DFT results

At the r2SCAN level, Cd5ZnS5Te (Cm) shows a lowest zone-center optical phonon frequency (negative if imaginary) of -54.90 cm^-1.